DFT results

hexagonal Ti3SiC2 (P63/mmc), Ge diffusing by the vacancy mechanism, on the Si sublattice, in a pair with one Si vacancy by DFT (r2SCAN) (remark: this method missed its lab check; diffusion in real samples may be far faster) -> activation energy of diffusion with equilibrium vacancies, referenced to bulk Si 2.70 eV
tetragonal TiAl3 (I4/mmm), Sb diffusing by the vacancy mechanism, Al sublattice, paired with V_Al, rich limits at the elemental references or the onset of spontaneous vacancy formation, other compounds not considered by optB86b-vdW on r²SCAN geometries (remark: the same calculation in r2SCAN missed its lab check; an upper bound; diffusion in real samples may be far faster) -> Ea for diffusion, equilibrium cv, Ti-rich 2.38 eV, Ea for diffusion, equilibrium cv, Al-rich 2.92 eV